First-principles data

With r2SCAN+rVV10, we obtain for Mg3Se5Ti [No. 13] an energy of formation of -1.39 eV/atom.
With DFT-r2SCAN, we obtain for RhS4ScSr [No. 62] an energy of formation of -1.69 eV/atom.
With DFT-r2SCAN, we obtain for C42LiS8TlV4 [No. 1] an energy of formation of -0.26 eV/atom.
With DFT-r2SCAN, we obtain for SrCrTiO6 [P-1] an energy of formation of -2.77 eV/atom.
Calculations on Cu3In3Ga2P2S6 [I-42m] with r2SCAN+rVV10 yield an energy of formation of -0.59 eV/atom.
With DFT-r2SCAN, we obtain for Cr3GaGe2Ti3 [No. 62] an energy of formation of -0.37 eV/atom.
Calculations on FeMoO4 [Pnc2] with r2SCAN+U yield an energy of formation of -1.82 eV/atom. Measurements on FeMoO4 (phase not stated) find a formation enthalpy of -257 kcal/mol (298 K).
With DFT-r2SCAN, we obtain for AgBa2O5Ta [No. 63] an energy of formation of -2.70 eV/atom.
Calculations on La2In3N5 [Cmc21] with DFT-r2SCAN yield an energy of formation of -0.65 eV/atom.
Calculations on Ge3Zr [No. 139] with DFT-r2SCAN yield an energy of formation of -0.20 eV/atom.
With r2SCAN+rVV10, we obtain for Cs2SbH [P4/nmm] an energy of formation of -0.46 eV/atom.
Calculations on Si3Y2 [No. 44] with DFT-r2SCAN yield an energy of formation of -0.68 eV/atom.
Calculations on InGaBiSb [R3m] with r2SCAN+rVV10 yield an energy of formation of -0.07 eV/atom.
With r2SCAN+rVV10, we obtain for PdSb3V3 [No. 151] an energy of formation of -0.24 eV/atom.
Calculations on BiCdNa [No. 216] with vdW-DF-cx yield an energy of formation of -0.18 eV/atom.
Calculations on CoIr2S5 [No. 11] with HSE06+D3 yield an energy of formation of -0.64 eV/atom.
Calculations on Pb2Ta2O7 [Cmc21] with DFT-r2SCAN yield an energy of formation of -2.50 eV/atom.
Calculations on CrO6RuSb [No. 102] with r2SCAN+U yield an energy of formation of -1.75 eV/atom.
With r2SCAN+rVV10, we obtain for Ce2Co3N2P2 [No. 139] an energy of formation of -0.98 eV/atom.
Calculations on Mo6N9Ni2 [No. 193] with DFT-r2SCAN yield an energy of formation of -0.43 eV/atom.
Calculations on BiO4Pa [No. 166] with DFT-HSE06 yield an energy of formation of -2.71 eV/atom.
With DFT-r2SCAN, we obtain for PrPtSn [No. 216] an energy of formation of -1.01 eV/atom.
With r2SCAN+rVV10, we obtain for CO4Zr [No. 5] an energy of formation of -2.55 eV/atom.
Calculations on Ge3MoP5 [No. 194] with r2SCAN+rVV10 yield an energy of formation of -0.15 eV/atom.
Calculations on CoCuMg [No. 115] with DFT-r2SCAN yield an energy of formation of -0.01 eV/atom.
With r2SCAN+rVV10, we obtain for CoHf2Se6 [R-3m] an energy of formation of -0.97 eV/atom.
With DFT-r2SCAN, we obtain for CoFeSiTi2 [No. 8] an energy of formation of -0.52 eV/atom.
With DFT-r2SCAN, we obtain for Ag3Bi2Cs3 [No. 217] an energy of formation of -0.20 eV/atom.
Calculations on Sc7HfO4N4 [Cmmm] with DFT-r2SCAN yield an energy of formation of -2.72 eV/atom.
Calculations on AuBNi [No. 63] with DFT-r2SCAN yield an energy of formation of -0.16 eV/atom.
Calculations on layered LiMoO2 [No. 166] with DFT-HSE06 yield an energy of formation of -1.83 eV/atom.
Calculations on As4Ga2MgSi [No. 121] with DFT-r2SCAN yield an energy of formation of -0.42 eV/atom.